At the WC level, YLuSb (P4/nmm) (in the unit cell of YScSb) shows a theoretical Eg of 0.0 eV. At the PBE0-1/3 level, C₃H₆O (P2₁/c) (under an applied pressure of 1.5 GPa) shows a theoretical Eg of 6.9 eV. At the AM05 level, TaNbO₅ (Pm) shows a theoretical Eg of 1.7 eV. At the LDA level, C₁₀H₂F₄O₂S (P1̄) shows a theoretical Eg of 2.6 eV. According to r²SCAN+rVV10, Pd₅SnAs₂ (Immm) has a theoretical Eg of 0.0 eV. According to PBEsol, CdS (I4̄m2) (in the unit cell of MnS) has a theoretical Eg of 1.4 eV. Measurements on unstrained CdS (phase not stated) find a band gap of 2.4 eV (bulk macrocrystals). At the PBEsol level, Mg₂CoCuO₆ (R3) shows a theoretical Eg of 0.0 eV. According to HSE06, TaMo2O8 (P-3m1) has a theoretical Eg of 0.0 eV.